{"formula": "HfTe5", "sg": "Cmcm", "case": "W substituting for Hf, 1 in 6", "xc": "PBEsol", "remark": "doubtful: it includes the strain energy of another functional's geometry", "substitutional energy [eV]": 3.8}